DFT results

Crystal & Space group & System & Theory & Remark & Result \\
\hline
tetragonal Y$_{4}$Sc$_{3}$ & I4/mmm & (101)-oriented surface, 10.2 Å film & DFT-HSE06 & doubtful: it includes the strain energy of another functional's geometry & specific surface energy 1.07 J m⁻² \\
RhPt & I41/amd & - & DFT-PBEsol & - & volume per atom 14.3 Å^3/atom \\
Y$_{2}$Sb & - & film, in (001) orientation,, about 8 Å thick, with Sc for the outermost Y & DFT-r2SCAN & - & mean density of states in a window of roughly ±0.2 eV centred on E$_{F}$ 0.973 states/eV per atom \\
cubic WMo$_{3}$ & Fm$\bar{3}$m & Fe$_{Mo}$ defect (next to 4 Mo and 4 W), 16.7% Fe & PBEsol+DMFT & - & highest long-lived on-site d-electron moment in the paramagnetic (PM) phase 1.692 Bohr magnetons; maximum short-time (τ = 0) d-shell moment 2.289 Bohr magnetons \\
cubic Pt$_{3}$O$_{4}$ & Pm$\bar{3}$n & - & DFT-PBEsol & - & mean density of states in a window of roughly ±0.4 eV centred on E$_{F}$ 0.699 states/eV per atom \\
tetragonal YRh$_{4}$Si$_{2}$ & P4$_{2}$/mnm & Al$_{Si}$ defect, 1 in 8 & optPBE-vdW & - & mean density of states in a window of roughly ±0.4 eV centred on E$_{F}$ 0.676 states/eV per atom \\
cubic Y$_{2}$C & Fd$\bar{3}$m & - & DFT-PBEsol & - & enthalpy of formation -0.32 eV per atom \\
Ga3Al2P4Sb & R3m & (11-20) surface, 5.9 Å film & HISS & - & EA 4.79 eV \\
YMn2Al2C & #123 & - & DFT-r2SCAN & - & mean density of states in a window of roughly ±0.4 eV centred on E$_{F}$ 0.421 states/eV per atom; spin polarisation of the electronic states near the Fermi level -13.63 %; largest local spin magnetic moment μ$_{spin}$ 1.507 Bohr magnetons \\
CrAg8 & I4/mmm & - & PET-OMat-S (machine-learned potential) & - & minimum optical phonon frequency ω$_{min}$ at the Γ point (imaginary modes negative) 83.47 cm^-1 \\
monoclinic MgZn$_{2}$Se$_{2}$Te & Cm & (010)-oriented surface, 8.3 Å film & DFT (LDA) & - & valence band maximum below the vacuum level 5.91 eV \\
monoclinic Ag$_{2}$Zn$_{8}$Ga & C2/m & - & DFT-PBEsol & - & volume per atom 14.9 Å^3/atom \\